{"formula": "In₃AlP₃Sb", "sg": "R3m, rhombohedral", "xc": "DFT (PBEsol)", "remark": "doubtful", "average lattice thermal conductivity at 300 K [W m⁻¹ K⁻¹]": 15.99, "lattice thermal conductivity perpendicular to the c axis at 300 K [W m⁻¹ K⁻¹]": 14.75, "lattice thermal conductivity in the c direction at 300 K [W m⁻¹ K⁻¹]": 18.49, "lattice thermal conductivity (κxx + κyy + κzz)/3 at 300 K with one isotope per element [W m⁻¹ K⁻¹]": 16.12}
{"formula": "CsAlC2S5O", "sg": "P1", "xc": "DFT (PBEsol)", "remark": "doubtful", "effective mass of electrons [m_0]": 1.05}
{"formula": "Pd₂PtSe₆", "sg": "R3̄, rhombohedral", "xc": "DFT (r2SCAN)", "density of states N(E) averaged over approximately EF ± 0.4 eV [states/eV per atom]": 0.346}
{"formula": "Ti₃GaB", "sg": "Pm3̄m, cubic", "xc": "LAK", "heat of formation [eV per atom]": -0.45}
{"formula": "Cs₄Na₂PAs", "sg": "P6̄m2, hexagonal", "xc": "PET-OMAD-S (machine-learned potential)", "volume [Å³/atom]": 37.5}
{"formula": "BaAu2As2", "sg": "P21/m", "xc": "DFT (PBEsol)", "remark": "doubtful", "ρ_calc [g/cc]": 10.10}
{"formula": "MgCdSi₂P₄", "sg": "I4̄, tetragonal", "xc": "DFT (PBEsol)", "heat of formation [eV per atom]": -0.31}
{"formula": "TaCu₂Al", "sg": "P4/mmm, tetragonal", "case": "on the lattice of TaCo2Al", "xc": "DFT-LDA", "avg. Fermi velocity vF [10⁵ m/s]": 5.799}
{"formula": "Ir₂PtNi", "sg": "I4̄m2, tetragonal", "xc": "PET-OMat-S (machine-learned potential)", "arithmetic mean of the Voigt and Reuss shear moduli [GPa]": 122.8, "VRH-averaged elastic modulus E [GPa]": 320.1, "C11 [GPa]": 389.6, "C12 [GPa]": 220.1, "C13 [GPa]": 198.5, "C33 [GPa]": 423.4}
{"formula": "In4P2AsSb", "sg": "I-42m", "xc": "r²SCAN+rVV10", "volume [Å³/atom]": 28.3}
{"formula": "CdHg₂Zn₂O₅", "sg": "R3m, rhombohedral", "xc": "DFT (r2SCAN)", "heat of formation [eV per atom]": -0.92}
{"formula": "Pb₅HgSe₃Te₃", "sg": "P3m1, trigonal", "xc": "DFT (r2SCAN)", "volume [Å³/atom]": 30.9}
{"formula": "RbNa₂Bi", "sg": "Fm3̄m, cubic", "xc": "TASK", "computed minimum direct energy gap [eV]": 1.951}
{"formula": "Ge6SiC", "sg": "R3m", "xc": "r²SCAN+rVV10", "density of states N(E) averaged over approximately EF ± 0.2 eV [states/eV per atom]": 0.059}
{"formula": "PdIn2", "sg": "Fm-3m", "xc": "PET-OMAD-S (machine-learned potential)", "arithmetic mean of the Voigt and Reuss shear moduli [GPa]": 20.22, "VRH-averaged elastic modulus E [GPa]": 56.03, "C11 [GPa]": 108.3, "C12 [GPa]": 68.46, "C44 [GPa]": 20.42, "Poisson's ratio from the Hill-averaged bulk and shear moduli": 0.386}
{"formula": "La₄SnSe₃", "sg": "I4/mmm, tetragonal", "xc": "r²SCAN+SOC", "density of states N(E) averaged over approximately EF ± 0.2 eV [states/eV per atom]": 0.438}
{"formula": "HfTa₂V₃C₆", "sg": "P4mm, tetragonal", "xc": "DFT (r2SCAN)", "ρ_calc [g/cc]": 10.20, "mean nearest-neighbour (NN) spacing [angstrom]": 2.100, "cell parameter a [angstrom]": 3.094, "c-axis length [angstrom]": 13.02, "average nearest-neighbor distance at the 6-coordinate V site [angstrom]": 2.166}
{"formula": "Zr₂SnGeO₈", "sg": "Cmmm, orthorhombic", "xc": "rSCAN", "volume [Å³/atom]": 11.8}
{"formula": "In2Al2N3Sb", "sg": "Pm", "case": "+1.5% biaxial strain in the (100) plane", "xc": "PET-OMat-S (machine-learned potential)", "volume [Å³/atom]": 17.4}
{"formula": "Ag₃AuTeSe", "sg": "R3, rhombohedral", "xc": "hybrid DFT (HSE06)", "computed Eg [eV]": 0.99}
{"formula": "Ti₃Pt₅", "sg": "P4/mmm, tetragonal", "xc": "hybrid DFT (HSE06)", "density of states N(E) averaged over approximately EF ± 0.2 eV [states/eV per atom]": 0.320}
{"formula": "Na₂InGaH₄", "sg": "Amm2, orthorhombic", "xc": "PET-OMAD-S+D3(BJ) (machine-learned potential)", "volume [Å³/atom]": 14.9}
{"formula": "CaO₂ (calcium dioxide)", "sg": "Pna2₁, orthorhombic", "case": "-3% biaxial strain in the (001) plane, other dimensions held", "xc": "r²SCAN+D3(BJ)-ATM", "ΔE vs. the undeformed cell [meV/atom]": 17.08, "average in-plane stress (tensile positive) [GPa]": -7.822}
{"formula": "Hg₂SnGeP₄", "sg": "I4̄, tetragonal", "xc": "hybrid DFT (HSE06)", "ΘD (elastic) [K]": 285.5}